With vdW-DF-cx, we obtain for Al2Ti5C3 MAX phase (+1% uniaxial strain along [11-20]) an average DOS within approximately ±0.2 eV of the Fermi level of 0.340 states/eV per atom. Calculations on rhombohedral GaIn3BSb5 (#160) with v2-sregTM yield an average DOS within approximately ±0.2 eV of the Fermi level of 0.073 states/eV per atom. Calculations on monoclinic WAs2 (#12) (+2.4% biaxial strain in the (100) plane) with DFT-r2SCAN yield an average DOS within approximately ±0.2 eV of the Fermi level of 0.342 states/eV per atom, an energy difference ΔE with respect to the unstrained lattice of 16.66 meV per atom and a half-trace of the in-plane stress tensor (compression negative) of 6.510 GPa. With r2SCAN+rVV10, we obtain for tetragonal PtCu4Ti5 (#123) an average DOS within approximately ±0.2 eV of the Fermi level of 0.708 states/eV per atom, a spin polarization near EF of 0.65 % and a maximum local spin moment of 0.702 μ_B. Calculations on tetragonal Zn4NiZr5 (#123) (+0.8% biaxial strain in the (001) plane) with DFT-r2SCAN (remark: doubtful: the average over energy may be far from the value at the Fermi level itself, and can even change the other way) yield an average DOS within approximately ±0.2 eV of the Fermi level of 0.724 states/eV per atom. Calculations on cubic SrGeS3 (#221) with DFT-PBEsol yield an average DOS within approximately ±0.2 eV of the Fermi level of 0.456 states/eV per atom, a G_VRH of 31.84 GPa, a modulus of elasticity (Hill average) of 82.71 GPa, a C11 of 125.6 GPa, a C12 of 39.98 GPa and a C44 of 26.07 GPa. With v2-sregTM, we obtain for hexagonal InV2N (#194) (on the lattice of Ti2InN) an average DOS within approximately ±0.2 eV of the Fermi level of 0.899 states/eV per atom. Calculations on rhombohedral SnIn2Pd4Ca (#166) with HSE03 yield an average DOS within approximately ±0.2 eV of the Fermi level of 0.284 states/eV per atom. Calculations on cubic Ni2ScSb (#225) with DFT (LDA) yield an average DOS within approximately ±0.2 eV of the Fermi level of 0.466 states/eV per atom and an average vF of 3.815 10⁵ m/s. Calculations on hexagonal ZnAuPt2Ba4 (#187) with sX-LDA yield an average DOS within approximately ±0.2 eV of the Fermi level of 0.657 states/eV per atom. With HSE12s, we obtain for tetragonal Pb4Cu2VZr (#99) an average DOS within approximately ±0.2 eV of the Fermi level of 0.399 states/eV per atom, a spin polarization near EF of 13.63 % and a maximum local spin moment of 3.154 μ_B. With OFR2, we obtain for Fe7Co (Pmmm) an average DOS within approximately ±0.2 eV of the Fermi level of 0.732 states/eV per atom, a spin polarization near EF of 10.98 % and a maximum local spin moment of 2.653 μ_B.